With DFT-r2SCAN, we obtain for CaCuP in P-6m2 an energy width ΔE of the hyperbolic window of 0.09 eV and an average interband ε₂ between 800 and 2500 nm of 0.38.